Formula & Space group & Case & Functional & Remark & Highest Γ-point phonon frequency [cm-1] \\
\hline
C4H12Cl2CoN20 & P4nc & at 4 GPa & r²SCAN & without LO-TO splitting & 3587 \\
orthorhombic AgCuS (silver copper sulfide) & Cmcm & (001)-plane biaxial strain: -3% & PBEsol+D3 & doubtful: it relaxed to a cell whose proportions differ from the given one's by over 8%; without LO-TO splitting & 402 \\
tetragonal MgCo$_{2}$B$_{2}$ & I4/mmm & - & HSE & without LO-TO splitting & 581 \\
rhombohedral Cs$_{6}$BiSbSe$_{6}$ & R3m & - & GGA-PBEsol & without LO-TO splitting & 217 \\